DFT results

## AlB2-type Si2Y, Sn_Y defect, sublattice concentration 1/8
LDA results
density of states within about 0.4 eV of the Fermi energy: 0.504 states/eV per atom

## Sr2Pt2GaAl [C2/c], neutral Al interstitial, 24-atom cell
HSE06 results
density of states within about 0.4 eV of the Fermi energy: 0.449 states/eV per atom

## Mg2Sc2Au2AgZn [P-4m2], neutral Mg-on-Au antisite (site 1 of 2), 32-atom cell
HISS results
density of states within about 0.4 eV of the Fermi energy: 0.403 states/eV per atom

## hexagonal AgAl3CuSc [#194]
revTPSS results
density of states within about 0.4 eV of the Fermi energy: 0.313 states/eV per atom

## HfTa3C4 [I4/mmm], Nb substituting for Ta (site 1 of 2), 1 in 12
r2SCAN results
density of states within about 0.4 eV of the Fermi energy: 0.277 states/eV per atom

## rhombohedral Hf2Te3 [#148], Br_Te defect, sublattice concentration 1/18
HSE06 results
density of states within about 0.4 eV of the Fermi energy: 0.362 states/eV per atom

## orthorhombic GaIr2SnSr [#67]
r2SCAN+SOC results
density of states within about 0.4 eV of the Fermi energy: 0.432 states/eV per atom

## SrRhGe2Si [I4mm]
HSE06 results
density of states within about 0.4 eV of the Fermi energy: 0.309 states/eV per atom

## tetragonal As4Ca2Ni3Pd [#115], V_Ni× defect (4-fold site), supercell of 30 atoms
BEEF-vdW results
density of states within about 0.4 eV of the Fermi energy: 0.519 states/eV per atom

## tetragonal MnN2Ni [#122]
rMS-RPBEl results
density of states within about 0.4 eV of the Fermi energy: 0.688 states/eV per atom

## δ1-MoN, La_Mo defect, dopant: La, 5.56%
r2SCAN results
density of states within about 0.4 eV of the Fermi energy: 0.475 states/eV per atom

## hexagonal As3MgRh6Si [#187], Mg_As× defect, supercell of 33 atoms
HSE03 results
density of states within about 0.4 eV of the Fermi energy: 0.339 states/eV per atom

## tetragonal Ba3Ge4Ir4 [#121]
r2SCAN+rVV10 results
density of states within about 0.4 eV of the Fermi energy: 0.508 states/eV per atom

## Mo6SnSe8 [R-3]
GFN1-xTB (tight binding) results
density of states within about 0.4 eV of the Fermi energy: 0.770 states/eV per atom

## CsCl-type MnNi, Zn_Ni defect, sublattice concentration 1/16
r2SCAN results
density of states within about 0.4 eV of the Fermi energy: 0.459 states/eV per atom
spin polarization near the Fermi level: -33.19 %
net spin magnetic moment per cell: 75.36 μ_B
largest local spin magnetic moment μ_spin: 3.862 μ_B

## In3Sn5 [Pmmm]
r2SCAN results
density of states within about 0.4 eV of the Fermi energy: 0.482 states/eV per atom

## triclinic Ir4Mo11Ta [#1], well-separated dopants
PBEsol results
density of states within about 0.4 eV of the Fermi energy: 1.034 states/eV per atom
pairwise interaction energy ΔE_int (positive = repulsive): 0.005 eV

## cubic Co7Ge6Ti4 [#229], As_Co defect (6-fold site), sublattice concentration 1/14
WC results
density of states within about 0.4 eV of the Fermi energy: 0.909 states/eV per atom
largest local spin magnetic moment μ_spin: 0.000 μ_B

## monoclinic GaIn6Se3Te4 [#8]
MS-PBEl results
density of states within about 0.4 eV of the Fermi energy: 0.389 states/eV per atom

## TiB [Pnma], Ga substituting for B, 25% Ga
HSE06 results
density of states within about 0.4 eV of the Fermi energy: 0.393 states/eV per atom

## NbMoN2 [Pmma]
OFR2 results
density of states within about 0.4 eV of the Fermi energy: 0.429 states/eV per atom

## cubic Pd3Rh [#221], V_Rh× defect, supercell of 32 atoms
BEEF-vdW results
density of states within about 0.4 eV of the Fermi energy: 1.868 states/eV per atom

## orthorhombic Al6PtRh5 [#65], V_Rh× defect (site 3 of 3), supercell of 36 atoms
SG4 results
density of states within about 0.4 eV of the Fermi energy: 0.320 states/eV per atom

## Hf4NbN4 [I4/m], neutral Hf-on-Nb antisite, 36-atom cell
r2SCAN+SOC results
density of states within about 0.4 eV of the Fermi energy: 0.315 states/eV per atom

## tetragonal HfSi3Ta4 [#140]
WC results
density of states within about 0.4 eV of the Fermi energy: 0.585 states/eV per atom

## tetragonal Cu2GeP2SiZr2 [#115]
vdW-DF2 results
density of states within about 0.4 eV of the Fermi energy: 0.168 states/eV per atom

## monoclinic Cu9MgSn2 [#12]
PBEsol results
density of states within about 0.4 eV of the Fermi energy: 0.340 states/eV per atom

## cubic PtTi3 [#223], Co_Pt defect, sublattice concentration 1/8
PBEsol results
density of states within about 0.4 eV of the Fermi energy: 1.249 states/eV per atom

## tetragonal La12ScY3 [#123], Sc_Y× defect (site 1 of 2), supercell of 32 atoms
r2SCAN results
density of states within about 0.4 eV of the Fermi energy: 1.435 states/eV per atom

## NdPt2 [Fd-3m]
HSE06 results
density of states within about 0.4 eV of the Fermi energy: 1.246 states/eV per atom
spin polarization near the Fermi level: 63.78 %
largest local spin magnetic moment μ_spin: 3.656 μ_B

## orthorhombic CoCu3Y4 [#25]
HSE06 results
density of states within about 0.4 eV of the Fermi energy: 0.612 states/eV per atom

## CrNbCN [P4/mmm]
PBEsol results
density of states within about 0.4 eV of the Fermi energy: 0.384 states/eV per atom
largest local spin magnetic moment μ_spin: 2.147 μ_B